orthorhombic CaPdAu3 (Cmcm) / DFT (r2SCAN) / colour CIELAB (L*) 79 / colour CIELAB (a*) 1 / colour CIELAB (b*) 4 / colour CIELAB (C*) 4
tetragonal Zr4PtZn (I422) / DFT (r2SCAN) / mean Bader basin volume (Zr) 19.1 Å³ / mean Bader basin volume (Pt) 25.7 Å³ / mean Bader basin volume (Zn) 18.7 Å³
tetragonal Ag4SbS5 (I4/m) / DFT (r2SCAN) / resistivity times mean free path along worst axis 34.7 ×10⁻¹⁶ Ω m²
monoclinic K3Al2As3 (P2_1/m) / r2SCAN+rVV10 / electrons per atom (filled shells, K 3p) 6.0 / band centre from the valence band top (filled shells, K 3p) -14.50 eV / electrons per atom (filled shells, Al 3p) 1.8 / electrons per atom (filled shells, As 4s) 1.6 / band centre from the valence band top (filled shells, As 4s) -9.79 eV / electrons per atom (filled shells, As 4p) 4.2